Task: estimate the r2SCAN meta-GGA result for VNi2Pt [I4/mmm].
Answer: Drude plasma frequency 3.89 eV, rms Fermi velocity ⟨v_F²⟩^(1/2) 3.31 ×10⁵ m/s, electrical resistivity times electron MFP 11.6 ×10⁻¹⁶ Ω m², smallest intraband plasma frequency 3.57 eV, largest principal plasma frequency 4.04 eV and ρλ product along the best axis 10.4 ×10⁻¹⁶ Ω m²

Q: What does r2SCAN+rVV10 give for CaPdBi2 [Cmcm]?
A: The Drude plasma frequency is 4.27 eV, the rms Fermi velocity ⟨v_F²⟩^(1/2) is 6.31 ×10⁵ m/s, the electrical resistivity times electron MFP is 18.3 ×10⁻¹⁶ Ω m², the smallest intraband plasma frequency is 3.16 eV, the largest principal plasma frequency is 5.65 eV and the ρλ product along the best axis is 11.0 ×10⁻¹⁶ Ω m².